Calculated properties

compound, space group, theory, remark, energy of mixing from Sn2Ge2SSe3 and Sn2Ge2STe3 in the Pm structure [meV/atom]
ordered Sn0.5Ge0.5S0.25Te0.25Se0.5, Pm, LDA, doubtful: it includes the strain energy of another functional's geometry, 0.271